Calculated properties

| formula | space group | theory | ΔV/V (AFQMC − DFT) [%] |
|---|---|---|---|
| BaSrSnO4 | P4/nmm | AFQMC on the volume (against r²SCAN) | -1.0 |
| chalcopyrite magnesium germanium phosphide | - | AFQMC on the volume (against r²SCAN) | -1.0 |
| CaGeN2 | I-42d | AFQMC on the volume (against r²SCAN) | 0.3 |
| magnesium hexafluorozirconate | Fm-3m, no. 225 | AFQMC on the volume (against r²SCAN) | -0.9 |
| RbPN2 | Fd-3m, no. 227 | AFQMC on the volume (against r²SCAN) | -1.2 |
| rock salt rubidium bromide | Fm-3m, no. 225 | AFQMC on the volume (against r²SCAN+rVV10) | -0.8 |
| alpha-boron suboxide | - | AFQMC on the volume (against r²SCAN) | -0.1 |
| tin(IV) fluoride | I4/mmm, no. 139 | AFQMC on the volume (against r²SCAN+rVV10) | 0.6 |